DFT results

An S atom (bonded to 2 C) of intact adsorbed thiophene on pristine α-Al2O3(0001) (coverage 0.73 per nm²) was studied in r2SCAN ΔSCF on r2SCAN+rVV10 geometries (remark: its lab check passed, but had no case like this), where its binding energy Eb of the sulfur 2p3/2 level with respect to the vacuum level of the surface without adsorbates (calibrated to one measured line) equals 169.96 eV. Within HSE06 ΔSCF on r2SCAN+rVV10 geometries, an S atom (in a molecule with no bond to the surface; bonded to H and C; accepting an H bond from O) of intact adsorbed HexSH on α-cristobalite SiO2(101) with 4.9 single silanols per nm² (coverage 0.61 per nm²) (remark: its lab check passed, but had no case like this) is found to have a binding energy Eb of the sulfur 2p3/2 level with respect to the vacuum level of the surface without adsorbates (calibrated to one measured line) of 168.81 eV. An S atom (in SH; bonded to H, and to Si of the surface) of reacted H2S (split into SH (on Si) and H (on Si)) on clean Si(100)-p(2×2) with buckled dimers (coverage 0.85 per nm²) was studied in HSE06 ΔSCF on r2SCAN+rVV10 geometries (remark: its lab check passed, but had no case like this; other products may be lower), where its binding energy Eb of the sulfur 2p3/2 level with respect to the vacuum level of the surface without adsorbates (calibrated to one measured line) equals 167.12 eV. Within PBEsol ΔSCF on r2SCAN+rVV10 geometries, an S atom (bonded to O and Cl, and to Al of the surface) of intact adsorbed SOCl2 on bare RuAl(110) (coverage 1.00 per nm²) (remark: its lab check passed, but had no case like this; partly dissociated, with a bond stretched by over 18%; at best metastable, as a reacted form is lower) is found to have a BE(S 2p3/2) relative to the Fermi edge with single-line experimental calibration of 163.01 eV. Within RPBE ΔSCF on r2SCAN+rVV10 geometries, an S atom (bonded to 2 H, and to 2 Ni of the surface) of intact adsorbed H2S on bare (010) surface of NiSi (space group Pnma, b < a and b < c) (coverage 0.89 per nm²) (remark: its lab check passed, but had no case like this; the thin slab distorts; the surface is metastable, as it has a lower form; at best metastable, as a reacted form is lower; a bond of the surface opens) is found to have a BE(S 2p3/2) relative to the Fermi edge with single-line experimental calibration of 164.31 eV. Within r2SCAN ΔSCF on r2SCAN+rVV10 geometries, an S atom (in C2H5S; bonded to C, and to 3 Mo of the surface) of the adsorbed product of the step EtSH → SEt* + H* (EtSH dissociates at a bond to H) on adsorbate-free Mo (110) facet (coverage 0.89 per nm²) (remark: its lab check passed, but had no case like this; the product may have lower forms) is found to have a BE(S 2p3/2) relative to the Fermi edge with single-line experimental calibration of 162.75 eV. Within HSE06 ΔSCF on r2SCAN+rVV10 geometries, an S atom (in C2H5S; bonded to C, and to 2 In of the surface) of reacted EtSH (split into C2H5S (on In) and H (on O)) on In2O3(111) (bixbyite, clean surface) (coverage 0.56 per nm²) (remark: its lab check passed, but had no case like this; other products may be lower) is found to have a binding energy Eb of the sulfur 2p3/2 level with respect to the vacuum level of the surface without adsorbates (calibrated to one measured line) of 167.04 eV. Within RPBE ΔSCF on r2SCAN+rVV10 geometries, an S atom (bonded to 2 O, and to 2 Ir of the surface) of intact adsorbed SO2 on adsorbate-free Ir (111) facet (coverage 0.98 per nm²) is found to have a BE(S 2p3/2) relative to the Fermi edge with single-line experimental calibration of 165.10 eV. An S atom (bonded to 2 C, and to Hf of the surface) of intact adsorbed thiophene on HfO2(-111) (monoclinic, hydroxylated, 2.3 terminal OH nm⁻² + 2.3 bridging OH nm⁻²) (coverage 0.76 per nm²) was studied in HSE06 ΔSCF on r2SCAN+rVV10 geometries (remark: its lab check passed, but had no case like this), where its binding energy Eb of the sulfur 2p3/2 level with respect to the vacuum level of the surface without adsorbates (calibrated to one measured line) equals 169.45 eV. An S atom (in CH3O2S; bonded to 2 O and C) of reacted MeSO3H (split into CH3O2S (on Ti) and OH (on Ti)) on bare TiN(100) (coverage 0.86 per nm²) was studied in RPBE ΔSCF on r2SCAN+rVV10 geometries (remark: its lab check passed, but had no case like this; other products may be lower), where its BE(S 2p3/2) relative to the Fermi edge with single-line experimental calibration equals 166.80 eV. An added S atom (bonded to 1 H at 1.34 Å and 1 Si at 2.12 Å with an angle of 100°; 0.7 Å into the amorphous SiO2 from the interface) at a Si dangling bond (backed by three Si, a model of the Pb1 centre) with added SH (charge 0; 0.4 Å into the amorphous SiO2 from the interface) in a stack of (001)Si/SiO2 structure was studied in r2SCAN ΔSCF on HSE06 geometries (remark: atoms' shifts narrowly missed their lab check; one small model of the interface), where its S 2p3/2 binding energy relative to the Si valence band maximum, calibrated to one experimental peak equals 162.00 eV. An S atom (bonded to H and C, and to Ru of the surface; donating an H bond to O) of intact adsorbed EtSH on Ru(0001) with a quarter monolayer of atomic oxygen adsorbed at hcp hollows in a (2×2) arrangement (coverage 0.99 per nm²) was studied in RPBE ΔSCF on r2SCAN+rVV10 geometries (remark: its lab check passed, but had no case like this), where its BE(S 2p3/2) relative to the Fermi edge with single-line experimental calibration equals 163.30 eV. An S atom (in C6H13S; bonded to C, and to 3 W of the surface) of reacted HexSH (split into C6H13S (on W) and H (on W)) on adsorbate-free W (110) facet (coverage 0.88 per nm²) was studied in PBEsol ΔSCF on r2SCAN+rVV10 geometries (remark: its lab check passed, but had no case like this; other products may be lower), where its BE(S 2p3/2) relative to the Fermi edge with single-line experimental calibration equals 163.02 eV. An S atom (in C2H5S; bonded to C, and to 2 Al of the surface) of reacted EtSH (split into C2H5S (on Al) and H (on N)) on pristine AlN (10-10) facet (coverage 1.08 per nm²) was studied in r2SCAN ΔSCF on r2SCAN+rVV10 geometries (remark: its lab check passed, but had no case like this; other products may be lower), where its binding energy Eb of the sulfur 2p3/2 level with respect to the vacuum level of the surface without adsorbates (calibrated to one measured line) equals 166.99 eV. An S atom (bonded to H and C, and to 2 Co of the surface) of intact adsorbed MeSH on adsorbate-free Co (0001) facet (coverage 1.19 per nm²) was studied in PBEsol ΔSCF on r2SCAN+rVV10 geometries (remark: its lab check passed, but had no case like this; at best metastable, as a reacted form is lower), where its BE(S 2p3/2) relative to the Fermi edge with single-line experimental calibration equals 163.91 eV. An S atom (in SH; bonded to H, and to Si of the surface) of reacted H2S (split into SH (on Si) and H (on Ge)) on clean p(2×2)-reconstructed Si0.5Ge0.5(100) surface with asymmetric dimers (coverage 0.82 per nm²) was studied in HSE06 ΔSCF on r2SCAN+rVV10 geometries (remark: its lab check passed, but had no case like this; one random arrangement of the alloy; other products may be lower), where its binding energy Eb of the sulfur 2p3/2 level with respect to the vacuum level of the surface without adsorbates (calibrated to one measured line) equals 167.15 eV. Within PBEsol ΔSCF on r2SCAN+rVV10 geometries, an S atom (in SH; bonded to H, and to 2 Zr of the surface; accepting an H bond from O) of reacted H2S (split into SH (on Zr) and H (on O)) on hydroxylated m-ZrO2(-111) slab with 4.5 bridge-bonded OH per nm² of surface (coverage 0.75 per nm²) (remark: its lab check passed, but had no case like this; other products may be lower) is found to have a binding energy Eb of the sulfur 2p3/2 level with respect to the vacuum level of the surface without adsorbates (calibrated to one measured line) of 166.56 eV. An S atom (in O2S; bonded to 2 O) of reacted SO2Cl2 (split into O2S (on Cu) and 2 × Cl (on Cu)) on bare Cu(111) (coverage 1.14 per nm²) was studied in RPBE ΔSCF on r2SCAN+rVV10 geometries (remark: its lab check passed, but had no case like this; other products may be lower), where its BE(S 2p3/2) relative to the Fermi edge with single-line experimental calibration equals 163.72 eV.